Computed values

non-crystalline InGaZnO₄ formed by cooling at 270 kelvin per picosecond, O atom (neighbours Ga at 1.89 Å (which has 4 O), Ga at 1.97 Å (4 O), In at 2.16 Å (4 O); 2.27 Å from the defect) at an O vacancy (charge +2; the missing O was bonded to 2 In and 1 Ga; nearest metals Ga at 2.1 Å, In at 2.4 Å, In at 2.8 Å, Ga at 3.5 Å and In at 3.8 Å) / r²SCAN (remark: such values missed their lab check; a learned potential made the glass; includes a lasting rearrangement of the glass) / nuclear quadrupole coupling constant C_Q of ¹⁷O: 3.52 MHz / EFG tensor asymmetry: 0.55